{"formula": "magnesium mercury selenide (MgHg2Se3)", "sg": "Imm2, no. 44", "xc": "HSE06", "calculated minimum vertical band gap [eV]": 0.926}
{"formula": "BaCu3InS4", "sg": "Ama2", "case": "Al substituting for In, 1 in 4", "xc": "r2SCAN", "substitution energy E_sub [eV]": -1.36}
{"formula": "AgLi2S3SeV", "sg": "Cm, no. 8", "xc": "TASK", "calculated E_gap [eV]": 1.68}
{"formula": "Al2As5In4P", "sg": "P3m1, no. 156", "case": "V_As[0] (site 2 of 5), periodic cell with 36 atoms", "xc": "mBEEF", "maximum local spin moment [μ_B]": 0.065}
{"formula": "FeCo4", "sg": "I4/m", "case": "(110) surface, 4.4 Å film", "xc": "PET-OMat-S (machine-learned potential)", "γ_surf [J m-2]": 2.53}
{"formula": "As2Ga3P", "sg": "P3m1, no. 156", "case": "V_As[0] (site 1 of 4), periodic cell with 36 atoms", "xc": "r2SCAN", "remark": "doubtful", "total spin magnetic moment of the cell [μ_B]": 1, "maximum local spin moment [μ_B]": 0.124}
{"formula": "intermetallic TaNbCrFe", "sg": "P4mm, no. 99", "xc": "r2SCAN", "a [Å]": 3.088, "c lattice constant [Å]": 6.106, "density [g cm⁻³]": 10.89, "mean NN distance [Å]": 2.661, "closest atom–atom distance [Å]": 2.661}
{"formula": "intermetallic InGaBi2", "sg": "I-42d, no. 122", "xc": "PET-MAD-S 1.6 (machine-learned potential)", "remark": "without LO-TO splitting", "top zone-centre optical mode [cm^-1]": 176}
{"formula": "CoGeTe", "sg": "Pbca", "case": "neutral Ge vacancy, 24-atom cell", "xc": "r2SCAN", "total spin magnetic moment of the cell [μ_B]": 2, "maximum local spin moment [μ_B]": 1.095}
{"formula": "PtPdS4", "sg": "P21/c", "case": "neutral S vacancy (next to 2 Pd and 1 S), 24-atom cell", "xc": "revPBE0", "remark": "doubtful", "calculated largest spacing between adjacent energy levels near the Fermi level [eV]": 1.331}
{"formula": "intermetallic Pd2NiAu", "sg": "P4/mmm, no. 123", "case": "Hg_Au, 1/8 substitution", "xc": "LDA", "remark": "doubtful: it includes the strain energy of another functional's geometry", "substitution energy E_sub [eV]": -0.22}
{"formula": "intermetallic Fe5Co", "sg": "P-1, no. 2", "xc": "r2SCAN", "a [Å]": 2.845, "lattice parameter b [Å]": 4.734, "c lattice constant [Å]": 5.696, "density [g cm⁻³]": 8.101, "mean NN distance [Å]": 2.446, "average distance d_avg from Co to the 8 nearest atoms [Å]": 2.445}
{"formula": "tantalum boride (Ta3B4)", "sg": "Immm, no. 71", "case": "Sc_Ta (7-fold site), 1/15 substitution", "xc": "PBEsol", "mean density of states in a window of roughly ±0.4 eV centred on EF [states/eV per atom]": 0.243}
{"formula": "Zn2SSe", "sg": "Pm", "case": "N substituting for Se (site 2 of 4), 1 in 8", "xc": "r2SCAN", "calculated largest spacing between adjacent energy levels near the Fermi level [eV]": 2.051, "calculated energy of the lowest unoccupied state relative to the highest occupied state [eV]": 0.000}
{"formula": "intermetallic Zr4PtGa", "sg": "I422, no. 97", "case": "Y_Zr, 1/16 substitution", "xc": "MACE-MPA-0 (machine-learned potential)", "substitution energy E_sub [eV]": 0.38}
{"formula": "MnAl", "sg": "I41/amd", "case": "(101) surface, 6.6 Å film", "xc": "PBEsol", "workfunction [eV]": 4.08}